compound, space group, case, theory, remark, mean atomic volume [Å3/atom]
KGaSi, P63/mmc, -, mBEEF, -, 27.5
KScTe2, R-3m, -, HSE06 hybrid DFT, -, 32.5
La2AuZnSi2, P-6m2, -, vdW-DF-C09, -, 22.5
NbSn2S6, R-3, -, HSE06+D3(BJ), -, 21.2
In4C2SSe, I-4, -, r2SCAN meta-GGA, -, 21.4
ZnIn3AsS4, P1, -, DFT (PBEsol), -, 25.0
ordered Ga0.2Al0.8P0.2As0.8, Imm2, P = 6 GPa, optB86b-vdW, -, 21.1
ordered Ag2AuTa0.5Nb0.5S4, P-4m2, -, DFT (PBEsol), -, 25.9
YNi2Ga, P63/mmc, -, r2SCAN meta-GGA, -, 16.3
Fe2BiSbO8, Immm, -, HISS, not the ground state, 11.3
ZnPb2SnTe4, P2/m, -, DFT (PBEsol), -, 30.0
AuGaSe2, I-42d, -, DFT (PBEsol), -, 24.2
YGaF6, Fm-3m, -2% biaxial strain in the (001) plane, r2SCAN meta-GGA, -, 16.1
Cs2NaIrF6, Fm-3m, -, DFT-LDA, -, 15.1
Ga2AlSb3, P3m1, -, MACE-MPA-0 (machine-learned potential), -, 29.8
WSSe, P-3m1, -2.4% (0001) biaxial strain, rev-vdW-DF2, -, 18.6
ZrSe2, Pnma, -, r2SCAN meta-GGA, -, 21.2
HfSi7, Fm-3m, -, DFT-LDA, -, 14.6
NbMn4Pb, F-43m, -, MACE-MPA-0 (machine-learned potential), -, 13.9
Sb4O2S2TeSe, Cm, "ε_[010] = -1%, uniaxial", rVV10, -, 24.7
PdPtSn2S8, P-1, -, DFT-LDA, -, 19.5
Ti2Au, I4/mmm, -, PET-OMat-S (machine-learned potential), -, 17.2
SnPb, P4/mmm, -, PET-OMAD-S (machine-learned potential), -, 28.2
La3AuS6, P-1, -, DFT (PBEsol), -, 24.8